DFT results

- Sr2TaRuO6 [Fm-3m], Nb substituting for Ta, 1 in 4: r2SCAN meta-GGA substitution energy 0.43 eV
- SnTe (tin monotelluride) [Pnma, no. 62], Ge_Sn, 1 in 16: HSE06 hybrid DFT (remark: doubtful: it includes the strain energy of another functional's geometry) substitution energy 0.52 eV
- Al3Ga5As2Sb6 [Pm, no. 6], Se_As (next to 2 Al and 2 Ga), 1 in 4: MACE-MPA-0 (machine-learned potential) substitution energy -0.18 eV
- Ir2Ga9 [Pc], Zn substituting for Ga (site 4 of 9), 1 in 36: vdW-DF-cx (remark: doubtful: it includes the strain energy of another functional's geometry) substitution energy 0.12 eV
- GaInS3 [P6_1, no. 169], Pb_In, 1 in 6: GGA-PBEsol substitution energy 1.31 eV
- SiSe2 (silicon(IV) selenide) [P2_1/c, no. 14], Re_Si (site 2 of 2), 1 in 8: rVV10 substitution energy 2.48 eV
- AlB2 (aluminium diboride) [P-3m1, no. 164], Nb_Al, 1 in 18: SevenNet-l3i5 (machine-learned potential) substitution energy -1.31 eV
- Sn5O6 [P21/c], F substituting for O (site 2 of 3), 1 in 24: SevenNet-0 (machine-learned potential) (remark: doubtful: it includes the strain energy of another functional's geometry) substitution energy -0.18 eV
- WHfSi [Pnma, no. 62], C_Si, 1 in 8: GGA-PBEsol substitution energy 2.17 eV
- VAu3Se4 [P-43m, no. 215], Sb_Se, 1 in 16: r²SCAN+D3(BJ)-ATM substitution energy 0.81 eV
- Ta2Si (ditantalum silicide) [Pnma, no. 62], Ti_Ta (10-fold site), 1 in 16: r2SCAN meta-GGA substitution energy -0.40 eV
- RbCl2F [Cm], S substituting for F, 1 in 9: GGA-PBEsol substitution energy 3.29 eV
- Zr3O [P6322], Sc substituting for Zr, 1 in 18: PET-OMAD-S (machine-learned potential) substitution energy -0.22 eV
- Hf3Ni2Si4 [C2/m], As substituting for Si (3-fold site), 1 in 12: r²SCAN+rVV10 substitution energy 0.78 eV
- Ga6P2As3Sb [Pm, no. 6], Pb_Ga (next to 1 As and 3 P), 1 in 12: PET-OMat-S (machine-learned potential) substitution energy 1.47 eV
- SrWO4 (strontium tungsten oxide) [C2/c, no. 15], Pt_W, 1 in 4: GGA-PBEsol substitution energy 10.30 eV